First-principles data

Crystal, Space group, Case, Theory, Remark, Result
orthorhombic Zn2Cd2S3Se, "Pmm2, #25", -, r²SCAN, -, calculated smallest direct gap 1.707 eV
trigonal YTaN2, "P3m1, #156", "P3m1 configuration, 12% heteroatomic pairs", GGA-PBEsol, -, formation energy -1.41 eV/atom
hexagonal Zr4AlSiC2, "P-6m2, #187", in the Zr4GaSiC2 lattice, MS2, -, density of states within about 0.2 eV of the Fermi level 0.367 states/eV per atom
hexagonal Y5Ge3, "P63/mcm, #193", at a pressure of 3 GPa, DFT-LDA, -, volume 22.8 Å³/atom
rhombohedral SrLa2SnO6, "R-3, #148", -, GGA-PBEsol, without LO-TO splitting, highest zone-center phonon frequency 604 cm-1
monoclinic CsRb2Co3F9, "C2, #5", -, PBE+U, -, formation energy -2.63 eV/atom
monoclinic Ge2Sb2Se5, "Cm, #8", uniaxial strain ε = +1% along [100], r²SCAN, "doubtful: the cells may differ in a second way, such as a distortion that only some of them made, so their differences needn't come from the stated change", volume 26.6 Å³/atom
monoclinic NiAlCl6, "C2/m, #12", "(100) plane strained biaxially by +4.5%, remaining dimensions unchanged", HSE, -, calculated band gap 0.85 eV
rhombohedral LiIrF6, "R-3m, #166", -, PBEsol+SOC, -, "largest spin moment on one atom 0.519 μB; largest orbital moment on one atom, in size 0.164 μB"
cubic CaLaAl4, "F-43m, #216", -, GGA-PBEsol, -, density of states within about 0.2 eV of the Fermi level 0.644 states/eV per atom
orthorhombic TaMoAsP, "Imm2, #44", uniaxial strain ε = +0.75% along [100], r²SCAN, -, longest distance from Ta to its first shell of neighbours 2.622 Å; mean transverse strain -0.215 %
tetragonal Hf2NbGe2, "P4/mbm, #127", -, GGA-PBEsol, -, lowest optical phonon at the zone centre (negative if imaginary) 82.18 cm⁻¹
orthorhombic Mn2Fe4PtNi5, "Pmm2, #25", -, r²SCAN, doubtful: it relaxed to a cell whose proportions differ from the given one's by over 8%, formation energy -0.17 eV/atom
trigonal IrNi3Au6Al2, "P3m1, #156", -, BEEF-vdW, -, volume 16.8 Å³/atom
CuCr5Se8, F-43m, -, GGA-PBEsol, -, volume 19.7 Å³/atom
In7GaP2As6, Pmm2, -, HSE, -, calculated smallest direct gap 0.687 eV
tetragonal Au5NiAs, "P4/mmm, #123", -, vdW-DF3-opt1, -, volume 17.5 Å³/atom
hexagonal Mn4ZnGaN2, "P-6m2, #187", -, PET-OMat-S (machine-learned potential), -, shear modulus (Hill average) 77.50 GPa; Young's modulus (Hill average) 199.4 GPa; elastic constant C11 260.4 GPa; elastic constant C12 104.8 GPa; elastic constant C13 109.5 GPa; elastic constant C33 234.3 GPa
tetragonal CuAlTiSe4, "I-4, #82", -, GGA-PBEsol, without LO-TO splitting, highest zone-center phonon frequency 345 cm-1
rhombohedral ReB3, "R-3m, #166", biaxially strained by -3% in the (0001) plane, r²SCAN, -, volume 8.8 Å³/atom
monoclinic TaNbW2Si4C8, "Cm, #8", -, PET-OMAD-S (machine-learned potential), -, formation energy 0.12 eV/atom
NbCu, P4/mmm, -, DFT-LDA, -, density of states within about 0.2 eV of the Fermi level 0.890 states/eV per atom; mean Fermi velocity 5.019 10⁵ m/s
Si7C, Pm, at 5 GPa, v2-sregTM, -, density of states within about 0.2 eV of the Fermi level 0.074 states/eV per atom
antiperovskite La3InN, -, "(001) plane strained biaxially by +4.5%, remaining dimensions unchanged", r²SCAN, -, mean distance to the nearest neighbour 2.845 Å; shortest distance from La to its first shell of neighbours 2.569 Å; longest distance from La to its first shell of neighbours 2.685 Å
triclinic Ag4SiGeS6, "P1, #1", uniaxial strain ε = -1% along [100], r²SCAN, -, mean electron effective mass 0.21 m_e
hexagonal Co4PtCu, "P-6, #174", -, r²SCAN, -, formation energy 0.00 eV/atom
tetragonal La2RhIn8, "P4/mmm, #123", -, DFT-LDA, doubtful: it includes the strain energy of another functional's geometry, formation energy -0.50 eV/atom
orthorhombic Ca3ScNSb2, "Immm, #71", -, MACE-MPA-0 (machine-learned potential), -, shear modulus (Hill average) 34.96 GPa; Young's modulus (Hill average) 85.97 GPa; Poisson's ratio (Hill average) 0.230; longitudinal speed of sound in a polycrystal 4.938 km/s; transverse speed of sound in a polycrystal 2.926 km/s; elastic Debye temperature 331.9 K
rhombohedral Au3NbSeTe3, "R3m, #160", -, MGGAC, -, hole mass (harmonic mean over directions) 0.325 m_e
NpSO5, -, "sheet, +1.2% biaxial strain in its plane", r²SCAN, -, net magnetic moment 0.14 μB/atom
orthorhombic TiCo3Pt5, "Imm2, #44", -, PBEsol+DMFT, -, largest lasting moment of a d shell in the paramagnet 1.192 μB; largest instantaneous moment of a d shell 1.741 μB; mass enhancement of the quasiparticles 2.646
Ni5Cu4Bi2Sb, P3m1, on the lattice of Ni5Cu4Sn2Sb, r²SCAN, -, density of states within about 0.4 eV of the Fermi level 0.478 states/eV per atom